Calculated properties

Ca2Pd6P3 [P-62m] | r2SCAN | energy of formation -0.9 eV/atom
Pr(SO4)(OH) [P2_1/c, #14] | r2SCAN (remark: 4f levels left out) | gap slope with pressure 11.9 meV/GPa | calculated gap slope with log volume -1.02 eV | hydrostatic bulk modulus 85.5 GPa
Cd$_2$LaO$_2$PuSb$_2$ [P4mm, tetragonal] | r2SCAN | largest spin moment within a sphere 4.42 μB
orthorhombic inverse perovskite OSiSr$_3$ | r2SCAN+rVV10 | elastic constant (C44) 36.7 GPa | elastic constant (C55) 38.8 GPa | elastic constant (C66) 38.3 GPa
AuMnZn$_4$ [P6/mmm, hexagonal] | r2SCAN | field gradient Vzz (Mn) -3.10 ×10²¹ V/m² | field gradient's asymmetry (Mn) 0.00 | quadrupole coupling size (Mn) 24.7 MHz | highest NQR line (Mn) 7.42 MHz | field gradient Vzz (Zn) 3.35 ×10²¹ V/m² | field gradient's asymmetry (Zn) 0.00
CdCr$_2$O$_{14}$P$_4$ [P$\bar{1}$, triclinic] | r2SCAN+U | mean Bader charge (Cd) 1.46 e | mean Bader charge (Cr) 2.01 e | mean Bader charge (P) 3.90 e | mean Bader charge (O) -1.50 e
Mg$_{14}$SiY [Amm2, orthorhombic] | r2SCAN | plasma frequency 4.07 eV | rms Fermi velocity 6.08 ×10⁵ m/s | resistivity times mean free path 19.5 ×10⁻¹⁶ Ω m² | lowest plasma frequency 3.48 eV | highest plasma frequency 4.43 eV | resistivity times mean free path along best axis 16.6 ×10⁻¹⁶ Ω m²
NbRhTa$_2$ [P4/mmm, tetragonal] | r2SCAN | interband ε2 (3 eV) 15 | interband ε2 (5 eV) 15